Computed values

When the bismuth–carbon complex (Bi_{Si}–C_{Si}) in diamond cubic silicon (μ_tot(q = +1) = 0 μB, μ_tot(q = 0) = 1 μB) is calculated with HISS (remark: from an extrapolated curve; such values missed their lab check), the energy released on relaxing charge state 0 from the equilibrium geometry of charge state +1 to its own is 0.29 eV and the Huang-Rhys parameter for charge state 0, from the relaxed geometry of charge state +1 is 12.

We ran r2SCAN on a Ga atom (bonded to 4 O; 4.00 Å from the defect) at an O vacancy with one H 3.9 Å away (charge -1; as H on metal; the missing O was bonded to 3 Ga; the metals nearest to the vacant site are Ga at 1.3 Å, Ga at 1.5 Å, Zn at 1.8 Å, Zn at 3.2 Å and Zn at 3.3 Å) in amorphous oxide of Ga and Zn in the atomic ratio 1:1 (remark: such values missed their lab check; a learned potential made the glass; metals trap two of the electrons) and found that its ⁷¹Ga quadrupole coupling C_Q (eQV_zz/h) is 18.6 MHz and its electric-field-gradient (EFG) asymmetry η is 0.74.